DFT results

Formula, Symmetry, System, Functional, Remark, Result
amorphous-phase InGaZnO4, -, "Ga atom (neighbours O at 1.86, 1.90 and 1.90 Å; H at 1.54 Å; nearest metal Ga at 3.16 Å; 1.54 Å from the defect) at an O vacancy holding one H (charge -1; as H on metal; the missing O was bonded to 1 In and 2 Ga; nearest metals Ga at 1.5 Å, Zn at 1.6 Å, Zn at 2.3 Å, Ga at 2.5 Å and Ga at 3.0 Å)", r²SCAN, "not checked against measurements; a learned potential made the glass; metals trap two of the electrons, and in HSE06 such forms are almost never as stable as charge +1; without the cell's charged background, about 0.2 eV higher per unit of positive charge; with the core hole its sign may differ", "Ga 1s binding energy shift without final-state effects, relative to the Ga average in the defect-free film 0.30 eV; Ga 1s binding energy shift in the initial-state approximation, relative to the same atom without the defect 0.07 eV"
gaseous CH3Si(CH)(CH3)2, -, -, ωB97M-V//ωB97X-D3(BJ), not checked against measurements, first adiabatic ionization energy (cation relaxes to a rearranged structure) 5.71 eV
electron-attachment-induced fragmentation of vapor-phase HfI4 into HfI3⁻ and neutral I, -, -, r²SCAN-D4//ωB97X-D3(BJ), not checked against measurements; a ground state's spin is unsure, thermodynamic threshold energy at 0 K 2.29 eV
polar orthorhombic (Pca21) HfO2, -, "in-plane lattice fixed to the polar phase's (111) plane at +2% biaxial strain, most stable orientation of this phase", DFT-LDA, not checked against measurements, "min(a_pc, b_pc, c_pc) 5.018 angstrom; pseudocubic lattice parameter b_pc, with a_pc ≤ b_pc ≤ c_pc 5.029 angstrom; longest pseudocubic axis 5.229 angstrom"
gas-phase reaction WHCl3 → WCl2 + HCl, -, -, ωB97M(2)//PBE0-D3(BJ), not checked against measurements; the products need a change of spin, "enthalpy of activation, ΔH‡, at T = 298 K for one step 301.2 kJ mol⁻¹"
"a-SiCN:H (39 at.% H, Si36N22C28H54)", -, "reaction Si-C + HBr → Si-Br + H-C of one molecule with one Si-C bond, at a typical Si–C linkage of 1.87 Å, target Si bonded to 1 N and 3 C, leaving C to 2 H and 2 Si, with Si–C–X angles of 105°, 113° and 117°", r²SCAN+rVV10, the glass is a bond-switching model, ΔZPE of the pre-reaction complex (vs. free molecule + bare glass) 0.03 eV; ZPE-corrected minus uncorrected reaction energy (both measured from the free gas and the empty glass) 0.17 eV
"amorphous SiO2 after drying, with exposed, strained Si and a free OH coverage of 1.4 per nm²", -, "PCl3 adsorbed, supercell area of 1.45 nm²", r²SCAN+rVV10, one patch of a glass that a learned potential made; the slab has a lower form, "shortest adsorbate–surface Cl–H distance (Cl of the adsorbate, H of the surface) 2.58 angstrom; total Bader charge of the adsorbed molecule 0.02 e"
beta-gallium(III) oxide, "C2/m, monoclinic", "Fe incorporated on the Ga sublattice, lowest-energy structure taken separately for each charge", HSE, not checked against measurements, defect relaxation volume for q = 0 1.8 Å³
gas-phase abstraction MoHCp(CO)3 + OH → MoCp(CO)3 + H2O, -, -, r²SCAN-D4//ωB97X-D3(BJ), the same calculation in ωB97M-V missed its lab check on transition metals' reaction enthalpies, ΔH_r(T = 298 K) -197.4 kJ mol⁻¹
tetragonal iridium dioxide, "P42/mnm, tetragonal", "Cu impurity, Δμ_i ≤ 0 and vacancy E_f ≥ 0 as the only bounds on the rich limits, no limits from other compounds", r²SCAN, this method missed its lab check; a structure wasn't relaxed in its final electronic state; this route is in doubt, "equilibrium E_a for Ir-vacancy-assisted diffusion from the ground-state site, Ir-rich 8.52 eV; activation energy for Ir-vacancy-mediated diffusion at equilibrium under O-rich conditions, referenced to the most stable site 5.66 eV"
"tetragonal (P42/nmc) ZrO2 with Ce on 12.5% of the cation sites, with the dopants clustered on neighbouring sites", -, "stress-free, Zr28Ce4O64 cell", r²SCAN, the same calculation in r2SCAN+rVV10 missed its lab check, energy above the polar orthorhombic phase (Pca2_1) 12.6 meV per formula unit
solid Ru(C5Me5)2, -, "molecular crystal, space group Cmce, 2 formula units per primitive cell, hypothetical packing copied from the Fe analogue", r²SCAN+rVV10//rev-vdW-DF2, the same calculation in rev-vdW-DF2 missed its lab check on differences between like compounds, electronic energy change on sublimation (no vibrational terms) 113.5 kJ mol⁻¹; ΔH_sub(298 K) 108.8 kJ mol⁻¹
"Ir(111)-(2×2)-O (θ = 1/4, fcc sites)", -, "S atom (bonded to 2 H, and to Ir of the surface) of intact adsorbed H2S, 0.98 nm⁻² coverage", r²SCAN ΔSCF on r²SCAN+rVV10 geometries, -, "E_B(S 2p3/2) (E_F = 0, calibrated to one experimental line) 163.82 eV"
"amorphous mixed oxide of indium, gallium and zinc in the atomic proportions 1:3:2", -, "Ga atom (neighbours O at 1.81, 1.82 and 1.84 Å; H at 1.72 Å; nearest metal Zn at 2.94 Å; 1.72 Å from the defect) at an O vacancy holding one H (charge +1; as H on metal; the missing O was bonded to 1 In and 2 Ga; nearest metals Ga at 1.9 Å, Ga at 1.9 Å, In at 2.7 Å, Zn at 3.4 Å and In at 3.5 Å)", HSE06 ΔSCF on r²SCAN geometries, "not checked against measurements; a learned potential made the glass; without the cell's charged background, about 0.2 eV higher per unit of positive charge", "E_B(Ga 2p) − ⟨E_B(Ga 2p, defect-free film)⟩ 0.53 eV"
layered Ruddlesden-Popper perovskite Sr3Ti2O7, -, "(001) film at +2% biaxial strain, space group Cmc21, the ideal Ruddlesden-Popper cell's axes a ≤ b", DFT-LDA, the same calculation in PBEsol on the r2SCAN+rVV10 structure missed its lab check; functionals give different space groups, "clamped-ion permittivity ε_∞,a 5.38; ion-clamped dielectric constant along b 5.38; optical permittivity ε_∞ along c 5.27"
"wz-GaN:Ca,Zr with 8.33% Ca and 8.33% Zr as percentages of all cation sites", -, "(0001) film, +2% epitaxial strain, one Ga40Ca4Zr4N48 SQS supercell", r²SCAN+rVV10, not checked against measurements, electromechanical coupling coefficient k_t² 7.0 %
Zn adatom on a free-standing 1T-PtSe2 monolayer containing a single top-layer Se vacancy, -, -, HSE06+rVV10 on r²SCAN+rVV10 geometries, the same calculation in r2SCAN+rVV10 missed its lab check, "maximum binding energy over all sites, relative to the free atom (positive = bound) 2.01 eV; transition-state energy for penetration relative to the free atom -0.19 eV; energy of the most strongly bound site measured from the adatom state on the pristine sheet -1.82 eV; ΔE_TS for passing through the sheet (ref. adatom on pristine sheet) 0.00 eV"
dimerized Si(100)-(2×1) surface saturated with one H atom per dimer atom, -, "bis(cyclopentadienyl)dihydridomolybdenum adsorbed, supercell area of 1.18 nm²", transition-state theory on HSE06-D3(BJ)//r²SCAN+rVV10, not checked against measurements, log10 of the rate constant for non-dissociative desorption in s⁻¹ at 150 °C 10.7; log10 of the rate constant for non-dissociative desorption in s⁻¹ at 250 °C 11.9; log10 of the rate constant for non-dissociative desorption in s⁻¹ at 350 °C 12.7
zinc-blende boron arsenide, -, "Co incorporated on the B sublattice, defect charge -1, spin moment 3 μ_B, phonon-electron scattering not included", HSE06 (partly with r²SCAN force constants) + T-matrix and Boltzmann transport, "the same calculation in r2SCAN missed its lab check on dopants that give free carriers; leaves out scattering by the defect's spin or reorientation; from a small supercell, whose images affect the defect strongly", "lattice contribution to the thermal conductivity at 300 K with 1 × 10¹⁷ defects per cm³ 1580 W/m·K; κ_ph (T = 300 K, n_def = 1 × 10¹⁸ cm⁻³) 1290 W/m·K; phononic thermal conductivity at 300 K with 1 × 10¹⁹ defects per cubic centimetre 561 W/m·K; phonon thermal conductivity at 300 K and a defect density of 1 × 10²⁰ cm⁻³ 158 W/m·K; κ_L at 300 K with 1 × 10²¹ defects/cm³ 55.0 W/m·K"
Si44N62H26 supercell representing amorphous SiN:H with 20 at% H, -, "one NO molecule, one cell's bottleneck, 9 Si/9 N ring, center 1.69 Å from nearest undisplaced glass atom, min. contact O–H 1.93 Å", r²SCAN on r²SCAN+rVV10 geometries, "not checked against measurements; the glass is a bond-switching model; the search can miss sites where the gas takes an electron or reacts; for the intact gas, which may also react with the glass", "permeation energy barrier ΔE_perm (top of the easiest pathway through the glass, with the free gas as zero) 0.79 eV"
"amorphous mixed oxide of indium, gallium and zinc in the atomic proportions 3:1:2", -, "O atom (bonded to 2 In and 1 Ga; 3.39 Å from the defect) at an O vacancy (charge +2; the missing O was bonded to 1 In and 3 Zn; nearest metals Zn at 2.2 Å, In at 2.3 Å, Zn at 2.5 Å, Zn at 2.5 Å and Zn at 3.4 Å)", HSE06 on r²SCAN geometries, such values missed their lab check; a learned potential made the glass, electric quadrupole coupling constant C_Q of the O-17 nucleus 5.35 MHz
CCCC_ad → CCC_ad + C_ad step on the Al-terminated γ-TiAl(110) slab, -, -, r²SCAN+rVV10//rev-vdW-DF2, the same calculation in rev-vdW-DF2 missed its lab check; the surface itself rearranges; the slab's lower magnetic state isn't used, forward activation barrier from the adsorbed reactant 1.04 eV
polar Pca2_1 Hf0.5Zr0.5O2(001) slab between the (110) faces of two molybdenum electrodes shorted together, -, "8 cation planes thick, ordered alloy, bcc Mo strained to fit the film, abrupt single-domain model, polarization counted from cubic fluorite, with La in place of all the outermost cations and 1/2 O removed for each outermost cation at its top interface, polarized away from the top interface, planes counted from the interface that the polarization points away from", r²SCAN+rVV10, not checked against measurements, cation–anion polar displacement along the film normal in cation plane 2 0.37 angstrom; cation–anion polar displacement along the film normal in cation plane 3 0.26 angstrom; cation–anion polar displacement along the film normal in cation plane 4 0.26 angstrom; cation–anion polar displacement along the film normal in cation plane 5 0.26 angstrom; cation–anion polar displacement along the film normal in cation plane 6 0.27 angstrom; cation–anion polar displacement along the film normal in cation plane 7 0.26 angstrom
dissociation of adsorbed cyclo[C(CHCH3)CHCHCHCHCH] into cyclo[C(CHCH2)CHCHCHCHCH]* and H* on Ru(0001), -, -, optB88-vdW//rev-vdW-DF2, not checked against measurements, reaction energy for separately adsorbed reactants and products -0.20 eV